Simulation summary

When substitutional S at the Nb site 4.1 Å below the Si-terminated NbSi2(10-12) surface (S relaxes off the site) is calculated with RPBE on rescaled rev-vdW-DF2 geometries (remark: the same calculation in rev-vdW-DF2 missed its lab check on pure metals), the substitution energy (S taken from gaseous H2S minus H2, Nb returned to solid Nb) is 4.44 eV.

We ran r2SCAN-D4//ωB97X-D3(BJ) on the gas-phase dissociative ionization e⁻ + isoprene → CH2CHCCH2 + CH3⁺ + 2 e⁻ (parent molecule: 2-methyl-1,3-butadiene) and found that its thermochemical threshold energy at 0 K is 13.56 eV.

When dissociative electron ionisation of an isolated Ga(OH)3 molecule into Ga(OH)2⁺, neutral OH and 2 outgoing electrons is calculated with r2SCAN-D4//ωB97X-D3(BJ) (remark: not checked against measurements), the thermochemical threshold energy at 0 K is 12.05 eV.

We ran ωB97M-V/SMD//B3LYP-D4 on GeH(SiH3)F-SiH3 (solvent: water) (before any attack on the bond shown by the dash) and found that its Ge-Si Wiberg bond order (bond to the leaving group) is 0.97, its intrinsic atomic orbital charge on the central Ge is 0.55 e, its intrinsic atomic orbital charge on the leaving Si is 0.44 e, its HOMO energy is -9.676 eV and its LUMO energy (may be a diffuse state) is 0.758 eV.